Computed values

## W3Pt in Pm-3n
DFT-r2SCAN results
average DOS within approximately ±0.4 eV of the Fermi level: 0.858 states/eV per atom

## Y8CTe4Se3 in R-3m, rhombohedral
DFT-PBEsol results
average DOS within approximately ±0.4 eV of the Fermi level: 0.359 states/eV per atom

## Mo3Rh5 in Amm2, orthorhombic, neutral vacant Mo site (site 2 of 3), 32 atoms/cell
r²SCAN+rVV10 results
average DOS within approximately ±0.4 eV of the Fermi level: 0.752 states/eV per atom

## SnSi5 in P3m1, trigonal, Ge incorporated on the Si sublattice (site 5 of 10), sublattice concentration 1/30
DFT (LDA) results
average DOS within approximately ±0.4 eV of the Fermi level: 0.096 states/eV per atom

## Zr2Ti4MoN7 in P-1, triclinic, neutral vacant N site (next to 2 Mo and 4 Ti), 42 atoms/cell
DFT (LDA) results
average DOS within approximately ±0.4 eV of the Fermi level: 0.370 states/eV per atom

## Sc2VAlO6 in R3, rhombohedral
DFT-PBEsol results
average DOS within approximately ±0.4 eV of the Fermi level: 0.376 states/eV per atom
DOS spin polarization near EF: 99.98 %
Hill-averaged shear modulus GH: 79.64 GPa
polycrystalline Young's modulus (Hill): 210.8 GPa
c11: 344.3 GPa
c12: 184.5 GPa

## NbW4Mo in Amm2, orthorhombic, Hf incorporated on the Nb sublattice, sublattice concentration 1/6
r²SCAN+SOC results
average DOS within approximately ±0.4 eV of the Fermi level: 0.397 states/eV per atom

## ScPtGa in Pnma, Zr substituting for Sc, 1 in 8
DFT-r2SCAN results
average DOS within approximately ±0.4 eV of the Fermi level: 0.508 states/eV per atom

## VMnCoPt in P-1, triclinic
vdW-DF2 results
remark: doubtful
average DOS within approximately ±0.4 eV of the Fermi level: 0.985 states/eV per atom
DOS spin polarization near EF: -50.60 %
maximum local spin moment: 2.854 μ_B

## Ta3W2Mo4 in P-3m1, trigonal, neutral vacant W site, 36 atoms/cell
HSE03 results
average DOS within approximately ±0.4 eV of the Fermi level: 0.557 states/eV per atom

## VPt3S8 in P-3m1
r²SCAN+D3(BJ) results
average DOS within approximately ±0.4 eV of the Fermi level: 0.261 states/eV per atom
DOS spin polarization near EF: 68.74 %
maximum local spin moment: 1.373 μ_B

## Pd3Te2 in R32, rhombohedral, neutral Pd-on-Te antisite, 35 atoms/cell
DFT-r2SCAN results
average DOS within approximately ±0.4 eV of the Fermi level: 0.483 states/eV per atom

## TiAl2 in I41/amd
rVV10 results
average DOS within approximately ±0.4 eV of the Fermi level: 0.466 states/eV per atom

## Sr2IrCd2 in C2/m
TM results
average DOS within approximately ±0.4 eV of the Fermi level: 0.524 states/eV per atom

## Co2AgAl3 in P4/mmm
DFT (LDA) results
average DOS within approximately ±0.4 eV of the Fermi level: 0.481 states/eV per atom

## CaPt2B2C in I4/mmm, neutral Pt interstitial, 30-atom cell
r²SCAN+SOC results
average DOS within approximately ±0.4 eV of the Fermi level: 0.176 states/eV per atom

## TiTa2VSi8 in C2, monoclinic, neutral vacant Si site (next to 2 Si, 4 Ta and 2 V), 36 atoms/cell
DFT-r2SCAN results
average DOS within approximately ±0.4 eV of the Fermi level: 0.373 states/eV per atom
DOS spin polarization near EF: 4.34 %
total spin moment per cell: 1.454 μ_B
maximum local spin moment: 0.587 μ_B

## NbS in P3m1, trigonal, B incorporated on the S sublattice, sublattice concentration 1/18
GFN1-xTB (tight binding) results
remark: doubtful: it relaxed to a cell whose proportions differ from the given one's by over 8%
average DOS within approximately ±0.4 eV of the Fermi level: 1.493 states/eV per atom

## Pt3In8Ga in Pm-3m, cubic, neutral Ga-on-Pt antisite, 24 atoms/cell
DFT-r2SCAN results
average DOS within approximately ±0.4 eV of the Fermi level: 0.294 states/eV per atom

## anti-ThCr2Si2-type La2BiO2, Nb incorporated on the La sublattice, sublattice concentration 1/10
DFT-r2SCAN results
average DOS within approximately ±0.4 eV of the Fermi level: 0.284 states/eV per atom

## FePt6Ni5 in Cmmm, neutral Pt vacancy (next to 2 Fe, 6 Ni and 4 Pt), 36-atom cell
DFT-PBEsol results
average DOS within approximately ±0.4 eV of the Fermi level: 1.304 states/eV per atom
DOS spin polarization near EF: -27.09 %
total spin moment per cell: 24.36 μ_B
maximum local spin moment: 3.094 μ_B

## VF3 in Pnma, orthorhombic
DFT-PBEsol results
average DOS within approximately ±0.4 eV of the Fermi level: 0.635 states/eV per atom
DOS spin polarization near EF: 100 %
maximum local spin moment: 1.619 μ_B

## Hf3Rh2NiGa2Al in Cm, neutral Hf vacancy (site 2 of 2), 27-atom cell
DFT-HSE06 results
average DOS within approximately ±0.4 eV of the Fermi level: 0.459 states/eV per atom

## FeCo2 in R3m, rhombohedral, neutral Co-on-Fe antisite (6-fold site), 24 atoms/cell
DFT-r2SCAN results
average DOS within approximately ±0.4 eV of the Fermi level: 0.806 states/eV per atom
DOS spin polarization near EF: -70.56 %
total spin moment per cell: 49.54 μ_B
maximum local spin moment: 3.036 μ_B